Calculated properties

MACE-MPA-0 (machine-learned potential) run on SnGe3S4, sheet finished: energy of mixing from GeS and SnS as such sheets = -0.297 meV/atom